crystal & symmetry & method & result \\
\hline
trigonal LiSrCuF₆ & P312 & r2SCAN meta-GGA & electron effective mass 10.00 m₀ \\
orthorhombic CrSI & Pmmn & r²SCAN+rVV10 & calculated direct gap E_g^dir 0.81 eV; calculated E_g (with SOC) 0.62 eV \\
tetragonal VPt₉Sn₂ & P4/mmm & r2SCAN meta-GGA & formation energy per atom -0.43 eV/atom \\
triclinic NaPb₂AlF₈ & P1̄ & r2SCAN meta-GGA & energy separation between the two highest valence bands 0.51 eV \\